1. triclinic NaPO3 (sodium metaphosphate) (space group P-1, triclinic), O self-interstitial: hybrid DFT (HSE06) (1+/0) level relative to the valence band maximum 1.39 eV, (1+/0) level's depth below the conduction band minimum 5.82 eV, (0/1-) level relative to the valence band maximum 3.13 eV, (0/1-) level's depth below the conduction band minimum 4.07 eV, (1-/2-) level relative to the valence band maximum 3.18 eV, (1-/2-) level's depth below the conduction band minimum 4.02 eV
2. tetragonal CdP2 (cadmium diphosphide) (space group I4_122, tetragonal), substitutional Ge on the P site: hybrid DFT (HSE06) (1+/0) level relative to the valence band maximum 0.16 eV, (1+/0) level's depth below the conduction band minimum 1.21 eV, (0/1-) level relative to the valence band maximum 0.35 eV, (0/1-) level's depth below the conduction band minimum 1.02 eV
3. hexagonal CaZnOS (calcium zinc oxysulfide) (space group P6_3mc, hexagonal), substitutional La on the Ca site: hybrid DFT (HSE06) (1+/0) level relative to the valence band maximum 4.00 eV, (1+/0) level's depth below the conduction band minimum 0.04 eV
4. CsRb2CdH5 (space group I4/mcm), interstitial Cs: hybrid DFT (HSE06) (1+/0) level relative to the valence band maximum 3.33 eV, (1+/0) level's depth below the conduction band minimum 0.46 eV
5. 2H-tungsten disulfide, C-Re pair (C(S)–Re(W)): DFT (r2SCAN) (0/1-) level relative to the valence band maximum 0.64 eV
6. cubic Cd4Te3Se (space group P-43m, cubic), substitutional Tb on the Cd site: hybrid DFT (HSE06) (remark: 4f levels left out) (1+/0) level relative to the valence band maximum 1.43 eV, (1+/0) level's depth below the conduction band minimum 0.01 eV
7. zinc blende SiGe, C-P pair (C(Si)–P(Ge)), ordered alloy structure: hybrid DFT (HSE06) (remark: C_Si–P_Ge(+1) can rearrange into a lower defect; C_Si–P_Ge(0) can rearrange into a lower defect) (1+/0) level relative to the valence band maximum 0.61 eV, (1+/0) level's depth below the conduction band minimum 0.49 eV
8. Ba2CaTeO6 (space group Fm-3m), N on O's site: hybrid DFT (HSE06) (1+/0) level relative to the valence band maximum 1.26 eV, (1+/0) level's depth below the conduction band minimum 3.97 eV, (0/1-) level relative to the valence band maximum 2.29 eV, (0/1-) level's depth below the conduction band minimum 2.93 eV